gas-phase reaction SiF3Br → SiF3 + Br by ωB97M-V//PBE0-D3(BJ) => bond dissociation enthalpy, ΔH_298 412.1 kJ mol⁻¹, Gibbs energy change on reaction at 298 K and 1 bar 371 kJ mol⁻¹, Gibbs energy change on reaction at 500 K and 1 bar 343 kJ mol⁻¹, Gibbs energy change on reaction at 700 K and 1 bar 315 kJ mol⁻¹
gas-phase reaction GeBr4 → GeBr3 + Br by PBE0-D3(BJ) => bond dissociation enthalpy, ΔH_298 291.0 kJ mol⁻¹, entropy of reaction, ΔS_rxn (T = 298 K, P = 1 bar) 154 J/(mol K)